We ran PBEsol on HSE06 geometries on the complex formed by a substitutional Zr impurity at the Al site and a substitutional Zr impurity at the Al site (Zr_Al–Zr_Al) in α-alumina (R-3c, #167) (charge -1, spin 1/2, about Ci symmetry, nucleus: O with 2 Al at 1.74 to 1.83 Å and 2 Zr at 2.09 to 2.12 Å, 2.09 Å from the atom with the most spin, mean of 2 alike) and found that its ¹⁷O hyperfine coupling (A_xx + A_yy + A_zz)/3 is 3.17 MHz, its ¹⁷O anisotropic HFCC A_aniso (A∥ = A_iso + 2A_aniso) is -3.71 MHz, its nuclear quadrupole coupling constant of ¹⁷O is -2.16 MHz and its local spin population from Voronoi analysis is 0.047 electrons.
When the complex formed by a K interstitial and a substitutional Mg impurity at the Si site (K_i–Mg_Si) in alpha-quartz silica (charge 0, spin 1/2, about C1 symmetry, nucleus: O with 2 Si at 1.62 Å, 2.54 Å from the atom with the most spin) is calculated with r2SCAN on HSE06 geometries (remark: HSE06, which gave the structure, may spread the hole too far; in a test radical the isotropic part was over 25% off the all-electron value), the ¹⁷O hyperfine coupling (A_xx + A_yy + A_zz)/3 is -9.69 MHz and the ¹⁷O anisotropic HFCC A_aniso (A∥ = A_iso + 2A_aniso) is -9.32 MHz.
When a substitutional Li impurity at the Ga site (Li_Ga) in β-gallium oxide (charge 0, spin 1, on the Ga site with 4 O at a mean 1.84 Å, about C1 symmetry, nucleus: O with 3 Ga at 1.85 to 1.93 Å, 2.72 Å from the atom with the most spin) is calculated with PBEsol on HSE06 geometries, the ¹⁷O hyperfine coupling (A_xx + A_yy + A_zz)/3 is -2.52 MHz, the ¹⁷O anisotropic HFCC A_aniso (A∥ = A_iso + 2A_aniso) is -5.87 MHz, the nuclear quadrupole coupling constant of ¹⁷O is 5.33 MHz and the local spin population from Voronoi analysis is 0.078 electrons.
When the complex formed by a substitutional Sc impurity at the Hf site and a substitutional La impurity at the Hf site (Sc_Hf–La_Hf) in HZO (Pc, #7) (polar orthorhombic phase, Hf and Zr in alternate (001) planes, charge -1, spin 1/2, about C1 symmetry, nucleus: O with 2 Hf at 2.05 to 2.15 Å and 1 Zr at 2.15 Å, 4.55 Å from the atom with the most spin) is calculated with DD-PBE0 on HSE06 geometries (remark: this charge is never the stable one), the ¹⁷O hyperfine coupling (A_xx + A_yy + A_zz)/3 is -4.06 MHz, the ¹⁷O anisotropic HFCC A_aniso (A∥ = A_iso + 2A_aniso) is -4.49 MHz, the nuclear quadrupole coupling constant of ¹⁷O is 1.50 MHz and the local spin population from Voronoi analysis is 0.025 electrons.
We ran PBEsol on HSE06 geometries on a substitutional vanadium impurity at the Hf site in monoclinic hafnium oxide (P21/c, #14) (charge -1, spin 1, about C1 symmetry, nucleus: O with 3 Hf at 2.12 to 2.22 Å and 1 V at 2.15 Å, 2.15 Å from the atom with the most spin) and found that its ¹⁷O hyperfine coupling (A_xx + A_yy + A_zz)/3 is 1.99 MHz, its ¹⁷O anisotropic HFCC A_aniso (A∥ = A_iso + 2A_aniso) is -1.47 MHz, its nuclear quadrupole coupling constant of ¹⁷O is -1.20 MHz and its local spin population from Voronoi analysis is 0.015 electrons.
We ran HSE06 on the complex formed by a substitutional F impurity at the O site and a substitutional F impurity at the O site (F_O–F_O) in baddeleyite (zirconia) (charge +1, spin 1/2, on the O site with 3 Zr at a mean 2.09 Å and the O site with 3 Zr at a mean 2.09 Å, about C1 symmetry, nucleus: O with 4 Zr at 2.16 to 2.26 Å, 3.91 Å from the atom with the most spin) and found that its ¹⁷O hyperfine coupling (A_xx + A_yy + A_zz)/3 is -0.93 MHz, its ¹⁷O anisotropic HFCC A_aniso (A∥ = A_iso + 2A_aniso) is -2.57 MHz, its nuclear quadrupole coupling constant of ¹⁷O is -0.57 MHz, its nuclear quadrupole coupling asymmetry η is 0.40, its local spin population from Voronoi analysis is 0.027 electrons and its l = 1 component of the spin population in the atom's PAW sphere is 0.009 electrons.
When Cr on Ti's site in anatase TiO2 (I41/amd) (charge 0, spin 1, about C2v symmetry, nucleus: O with 1 Cr at 1.77 Å and 2 Ti at 2.04 Å, 1.77 Å from the atom with the most spin) is calculated with DD-PBE0 on HSE06 geometries, the ¹⁷O hyperfine coupling (A_xx + A_yy + A_zz)/3 is 5.01 MHz, the ¹⁷O anisotropic HFCC A_aniso (A∥ = A_iso + 2A_aniso) is 6.94 MHz, the nuclear quadrupole coupling constant of ¹⁷O is 1.33 MHz and the local spin population from Voronoi analysis is -0.084 electrons.
When a substitutional Co impurity at the La site (Co_La) in A-lanthanum oxide (charge -2, spin 1, about C1 symmetry, nucleus: O with 1 Co at 1.91 Å and 3 La at 2.39 to 2.43 Å, 1.91 Å from the atom with the most spin, mean of 2 alike) is calculated with r2SCAN on HSE06 geometries (remark: in a test radical the isotropic part was over 25% off the all-electron value), the ¹⁷O hyperfine coupling (A_xx + A_yy + A_zz)/3 is -3.20 MHz and the ¹⁷O anisotropic HFCC A_aniso (A∥ = A_iso + 2A_aniso) is -2.33 MHz.
When N on O's site next to Si on Ge's site in rutile GeO2 (P42/mnm) (charge 0, spin 1/2, about C2v symmetry, nucleus: O with 1 Si at 1.80 Å and 2 Ge at 1.89 to 1.93 Å, 2.58 Å from the atom with the most spin, mean of 4 alike) is calculated with PBEsol on HSE06 geometries, the ¹⁷O hyperfine coupling (A_xx + A_yy + A_zz)/3 is -2.74 MHz, the ¹⁷O anisotropic HFCC A_aniso (A∥ = A_iso + 2A_aniso) is -4.74 MHz, the nuclear quadrupole coupling constant of ¹⁷O is 7.00 MHz and the local spin population from Voronoi analysis is 0.026 electrons.
When a substitutional Co impurity at the Sn site (Co_Sn) in rutile tin dioxide (charge +1, spin 1, about C2v symmetry, nucleus: O with 1 Co at 1.99 Å and 2 Sn at 2.28 Å, 1.99 Å from the atom with the most spin) is calculated with DD-PBE0 on HSE06 geometries (remark: the ground state is unsure), the ¹⁷O hyperfine coupling (A_xx + A_yy + A_zz)/3 is -28.2 MHz, the ¹⁷O anisotropic HFCC A_aniso (A∥ = A_iso + 2A_aniso) is -64.0 MHz, the nuclear quadrupole coupling constant of ¹⁷O is -11.7 MHz and the local spin population from Voronoi analysis is 0.861 electrons.
We ran HSE06 on a substitutional Co impurity at the In site (Co_In) in bixbyite indium oxide (charge -1, spin 3/2, on the In site with 6 O at a mean 2.19 Å, about C2 symmetry, nucleus: O with 1 Co at 2.09 Å and 3 In at 2.16 to 2.19 Å, 2.09 Å from the atom with the most spin, mean of 2 alike) and found that its ¹⁷O hyperfine coupling (A_xx + A_yy + A_zz)/3 is -12.7 MHz, its ¹⁷O anisotropic HFCC A_aniso (A∥ = A_iso + 2A_aniso) is -2.06 MHz, its nuclear quadrupole coupling constant of ¹⁷O is 1.34 MHz, its nuclear quadrupole coupling asymmetry η is 0.77, its local spin population from Voronoi analysis is 0.038 electrons and its l = 0 projected spin population in the atom's PAW sphere is 0.004 electrons.
When the complex formed by an O vacancy defect and a substitutional B impurity at the Si site (Vac_O–B_Si) in hafnon (hafnium silicate) (charge 0, spin 1/2, about Cs symmetry, nucleus: O with 1 B at 1.39 Å and 2 Hf at 2.25 Å, 4.42 Å from the atom with the most spin) is calculated with r2SCAN on HSE06 geometries (remark: in a test radical the isotropic part was over 25% off the all-electron value), the ¹⁷O hyperfine coupling (A_xx + A_yy + A_zz)/3 is -10.3 MHz and the ¹⁷O anisotropic HFCC A_aniso (A∥ = A_iso + 2A_aniso) is -3.64 MHz.
We ran PBEsol on HSE06 geometries on the complex formed by a substitutional O impurity at the N site and a substitutional Hf impurity at the Al site (O_N–Hf_Al) in w-aluminum nitride (charge +1, spin 1/2, about C1 symmetry, nucleus: O with 3 Al at 1.86 to 2.02 Å and 1 Hf at 2.13 Å, part of the defect, 2.13 Å from the atom with the most spin) and found that its ¹⁷O hyperfine coupling (A_xx + A_yy + A_zz)/3 is -75.5 MHz, its ¹⁷O anisotropic HFCC A_aniso (A∥ = A_iso + 2A_aniso) is -9.43 MHz, its nuclear quadrupole coupling constant of ¹⁷O is -1.35 MHz and its local spin population from Voronoi analysis is 0.091 electrons.
When the complex formed by an O vacancy defect and a substitutional P impurity at the Si site (Vac_O–P_Si) in zirconium silicate (I41/amd, #141) (charge 0, spin 1/2, about Cs symmetry, nucleus: O with 1 Si at 1.63 Å and 2 Zr at 2.16 to 2.19 Å, 2.16 Å from the atom with the most spin) is calculated with PBEsol on HSE06 geometries, the ¹⁷O hyperfine coupling (A_xx + A_yy + A_zz)/3 is 6.66 MHz, the ¹⁷O anisotropic HFCC A_aniso (A∥ = A_iso + 2A_aniso) is -1.10 MHz, the nuclear quadrupole coupling constant of ¹⁷O is -2.71 MHz and the local spin population from Voronoi analysis is 0.057 electrons.
We ran DD-PBE0 on HSE06 geometries on a substitutional Na impurity at the Mg site (Na_Mg) in magnesium oxide (Fm-3m, #225) (charge 0, spin 1/2, about Cs symmetry, nucleus: O with 6 Mg at 2.09 to 2.13 Å, 2.9 Å from the atom with the most spin, mean of 2 alike) (remark: HSE06, which gave the structure, may spread the hole too far; its structure isn't quite that of the measured centre) and found that its ¹⁷O hyperfine coupling (A_xx + A_yy + A_zz)/3 is -2.74 MHz, its ¹⁷O anisotropic HFCC A_aniso (A∥ = A_iso + 2A_aniso) is -6.53 MHz, its nuclear quadrupole coupling constant of ¹⁷O is -0.89 MHz and its local spin population from Voronoi analysis is 0.036 electrons.
When the complex formed by an O vacancy defect and a substitutional Al impurity at the Ti site (Vac_O–Al_Ti) in tetragonal strontium titanate (charge +2, spin 1/2, on the O site with 4 Sr and 2 Ti at a mean 2.49 Å, about C1 symmetry, nucleus: O with 1 Al at 1.85 Å, 1 Ti at 2.28 Å and 4 Sr at 2.70 to 2.93 Å, with the most spin, mean of 2 alike) is calculated with PBEsol on HSE06 geometries (remark: some of the distortion may be the host's own), the ¹⁷O hyperfine coupling (A_xx + A_yy + A_zz)/3 is -28.6 MHz, the ¹⁷O anisotropic HFCC A_aniso (A∥ = A_iso + 2A_aniso) is -60.6 MHz, the nuclear quadrupole coupling constant of ¹⁷O is -5.58 MHz and the local spin population from Voronoi analysis is 0.399 electrons.